First-principles data

According to LAK on r²SCAN geometries, an O atom (bonded to 1 In and 2 Ga; 3.27 Å from the defect) at an O vacancy with one H 3.9 Å away (charge -1; as H on metal; the missing O was bonded to 2 Ga and 1 Zn; the metals nearest to the vacant site are Ga at 1.3 Å, Ga at 2.1 Å, In at 2.1 Å, Ga at 3.3 Å and Ga at 3.4 Å) in amorphous In-Ga-Zn oxide (In:Ga:Zn = 1:2:1) (remark: such values missed their lab check; a learned potential made the glass; metals trap two of the electrons, and in HSE06 such forms are almost never as stable as charge +1) has a nuclear quadrupole coupling constant C_Q of ¹⁷O of 5.85 MHz. According to HSE06-D3(BJ)//r²SCAN+rVV10, the reaction Zn-O-H* + LaCp3 → Zn-O-La(C5H5)2* + CpH (next cycle's ligand exchange; following O-H* + ZnMe2 → O-ZnMe* + CH4 and then O-ZnMe* + H2O → O-Zn(OH)* + CH4; the grafted Zn is bonded to one O and one OH of the surface) on hydroxylated α-cristobalite SiO2(101) (single silanols, 4.9 OH/nm²) (cell area 1.63 nm²) (remark: r2SCAN+rVV10 missed its lab check on barriers; other bonds change too) has a ΔE‡ relative to the adsorbed reactants of 0.49 eV, a ΔETS (vs. separated reactants) of -1.18 eV, a reverse barrier from the adsorbed products of 0.64 eV and an overall barrier for reaction and desorption, taken as the largest uphill energy difference from any earlier to any later state of 0.71 eV. At the r²SCAN+rVV10 level, a free-standing Hf0.5Zr0.5O2 slab (parent phase: antipolar orthorhombic Pbca, orientation: (001), cation layers: 6) (indexed on a 10.0 × 5.2 × 5.1 Å cell, Hf and Zr in alternate planes, bare, doped with 2 N for O and 1 O vacancy per 53 Å² cell, dopants in the middle layers) (remark: not checked against measurements; the doped film is only metastable; includes a lasting rearrangement of the host) shows a layer-resolved mean bond-vector change on doping, cation layer 1 from either surface, face-averaged of 0.40 angstrom, a layer-resolved mean bond-vector change on doping, cation layer 2 from either surface, face-averaged of 0.31 angstrom and a layer-resolved mean bond-vector change on doping, cation layer 3 from either surface, face-averaged of 0.24 angstrom. According to transition-state theory with Eckart tunneling on PW6B95-D3(BJ)//ωB97X-D3(BJ), gas-phase ligand exchange between AlH(CH3)2 and SiF4 to form AlH(CH3)F and SiF3CH3 (remark: not checked against measurements) has a log₁₀ of the second-order rate constant (cm³ molecule⁻¹ s⁻¹) in the infinite-pressure limit at 100 °C of -19.0, a log₁₀ of the second-order rate constant (cm³ molecule⁻¹ s⁻¹) in the infinite-pressure limit at 200 °C of -18.0, a log₁₀ of the second-order rate constant (cm³ molecule⁻¹ s⁻¹) in the infinite-pressure limit at 300 °C of -17.4 and a log₁₀ of the second-order rate constant (cm³ molecule⁻¹ s⁻¹) in the infinite-pressure limit at 400 °C of -16.9. According to HSE06 on r²SCAN geometries, a Zn atom (bonded to 4 O; 3.67 Å from the defect) (the higher in coupling of 2 such) at an O vacancy (charge +2; the missing O was bonded to 2 Ga and 1 Zn; nearest metals Ga at 1.9 Å, Zn at 2.2 Å, Zn at 3.3 Å, Zn at 3.5 Å and Zn at 3.5 Å) in amorphous GaZnO_x (Ga/Zn = 1/5) (remark: such values missed their lab check; a learned potential made the glass; includes a lasting rearrangement of the glass) has a QCC C_Q for Zn-67 of 20.1 MHz. At the ωB97M-V//ωB97X-D3(BJ) level, gaseous RhCp(vtms)⁻ (rearranged, anion of: (cyclopentadienyl)(vinyltrimethylsilane)rhodium) shows a multiplicity of the most stable spin state of 2. At the r2SCAN level, an In atom (bonded to 4 O and 1 H; to 6 O without the defect; 1.95 Å from the defect) at an O vacancy holding two H (charge 0; as two H on metals; the missing O was bonded to 2 In and 1 Ga; nearest metals Ga at 1.9 Å, In at 2.0 Å, In at 2.1 Å, In at 3.4 Å and In at 3.8 Å) in amorphous In-Ga oxide (In:Ga = 2:1) (remark: not checked against measurements; a learned potential made the glass; the structure isn't a minimum in HSE06; includes a lasting rearrangement of the glass; with the core hole its sign may differ) shows an initial-state ΔBE(In 1s) vs. the In mean in the defect-free film of 0.34 eV and a ΔEB(In 1s, initial state) with respect to the same site in the defect-free cell of 0.27 eV. According to r2SCAN, the Pt–Bi complex (Pt_Si–Bi_Si) in diamond cubic silicon (spin-polarized, total moment 1 μB at charge state 0 and 0 μB at charge state -1, not the lowest-energy structure but a metastable one at charge state -1) (remark: the spin is unsure; such values missed their lab check) has a relaxation energy in charge state 0, from the equilibrium geometry of charge state -1 of 0.06 eV, a Huang–Rhys factor on the q = 0 potential energy surface, starting from the q = -1 structure of 4.2, an effective phonon energy ħΩ in charge state 0, along the 0/-1 configuration coordinate of 15 meV, a relaxation energy in charge state -1, from the equilibrium geometry of charge state 0 of 0.06 eV, a Huang–Rhys factor on the q = -1 potential energy surface, starting from the q = 0 structure of 4.1 and an effective phonon energy ħΩ in charge state -1, along the 0/-1 configuration coordinate of 15 meV. At the rev-vdW-DF2//r²SCAN+rVV10 level, the reaction Sr* + 2 F* + CH3COOH(g) → Sr vacancy + SrF(CH3COO)(g) + HF(g) at a top Sr atom (originally bonded to 7 F) on SrF2(111) (1.29 nm² cell) (remark: r2SCAN+rVV10 missed its lab check on which materials etch) shows an overall reaction energy, normalised to the number of atoms removed of 5.90 eV. According to r2SCAN, Al3Sc (space group Pm-3m) (L12 structure, in hydrostatic tension) has a minimum phonon frequency over q-points commensurate with a small supercell at an average linear strain of 8% (excluding acoustic modes at Γ, imaginary given as negative) of 2.83 THz and a minimum phonon frequency over q-points commensurate with a small supercell at an average linear strain of 10% (excluding acoustic modes at Γ, imaginary given as negative) of 1.90 THz. At the RPBE//rev-vdW-DF2 level, adsorbed atomic Cl on Al-terminated Al3Ta(110) precovered with 4.3 × 10¹⁴ I atoms/cm² (supercell area of 1.4 nm²) (remark: the same calculation in rev-vdW-DF2 missed its lab check on clean surfaces) shows a chemisorption or physisorption energy (negative if bound) of -2.47 eV and a change in E_ads with respect to the pristine surface (positive = less strongly bound) of 1.07 eV. According to r²SCAN+rVV10, HfCp(NMe2)3 adsorbed on bare CoSi2(111), ending in a Si-Co-Si trilayer (coverage 0.91 per nm², intact) (remark: not checked against measurements; partly dissociated, with a bond stretched by over 18%) has an E_slab+ads − E_slab − E_ads,free of -2.66 eV. According to PBEsol ΔSCF on r²SCAN geometries, an O atom (bonded to 3 Al at 1.73 to 1.82 Å; 2.8 Å from the defect's centre; 3.3 Å into the amorphous Al2O3 from the electrode's outer plane) at N on O's site (1.2 Å outside the electrode's outer plane) in a stack of amorphous Al2O3 between W(110) electrodes with 6.2 more O per nm² (remark: atoms' shifts narrowly missed their lab check; one small model of the interface; the stack has a lower, rebuilt form) has an O 1s binding energy shift with respect to the same atom without the defect of -0.19 eV, an O 1s ΔBE, initial-state part (with defect minus without, same atom) of -0.17 eV and a contribution of final-state screening to the oxygen 1s XPS shift compared with the same atom without the defect of -0.02 eV. According to DD-PBE0 on HSE06 geometries, Al on Ge's site in alpha-quartz GeO2 (space group P3121) (charge 0, spin 1/2, about C1 symmetry, nucleus: O with 1 Al at 1.70 Å and 1 Ge at 1.71 Å, 2.77 Å from the atom with the most spin) (remark: HSE06, which gave the structure, may spread the hole too far) has a ¹⁷O A_iso of -1.27 MHz, an anisotropic part b of the ¹⁷O hyperfine interaction (A∥ = a_iso + 2b) of -4.61 MHz, a quadrupolar coupling constant χ of oxygen-17 of -6.08 MHz and a site spin magnetisation (Voronoi-cell integration) of 0.024 electrons. According to HSE06, nitrogen vacancy near the Al2SiO5/GaN(0001) interface (6.1 Å into GaN from interface 2, N-face GaN (000-1) / Al2SiO5, 4-fold Ga coordination) (remark: one site in one model) has a net spin moment, q = -1 of 0.00 μB and a R_min(Ga-Ga) across the vacancy (charge -1) of 2.65 angstrom. According to LAK with a full core hole on r²SCAN geometries, an O atom (neighbours In at 2.06 Å (which has 6 O), In at 2.07 Å (5 O), In at 2.14 Å (5 O)) in a-InGaZnO (In:Ga:Zn = 3:1:1) (no defects, quench #6, broadening = 1 eV, energy calibrated to expt. ZnO peak) (remark: such values missed their lab check; a learned potential made the glass) has an O K-edge absorption onset at a cross section of 0.25 Mb of 531.20 eV, an intensity-weighted mean energy of the O K-edge absorption (528–548 eV) of 538.57 eV, a 1st peak energy in O K-XANES (of 3 peaks) of 532.7 eV, an energy position of oxygen K-edge XANES peak 2 of 3 of 537.9 eV and an oxygen K-edge NEXAFS peak position (3rd peak out of 3) of 541.7 eV.